the aqueous cleavage of the Si-C bond of SiH-CH2 at a corner of the cage Si4(CH2)6, whose other corners bear H (a cluster model of SiC) by acid hydrolysis with H3O⁺ (dissociative reaction path, 1 M etchant, 3 added explicit waters) was studied in ωB97M-V/SMD//B3LYP-D4 (remark: this method missed its lab check; no saddle was found, so a constrained structure stands in for it; probably too high, as the hydronium must stay beside the bond), where its apparent electronic barrier of the third transition state from the separated reactants, Si-O forms and H transfer equals 111.0 kJ mol⁻¹.